{"compound": "RhCu5", "space_group": "R32", "method": "DFT-LDA", "theoretical band gap [eV]": 0.00}
{"compound": "InSnSb", "space_group": "P3m1", "method": "HSE06 hybrid DFT", "density of states within about 0.4 eV of the Fermi level [states/eV per atom]": 0.320}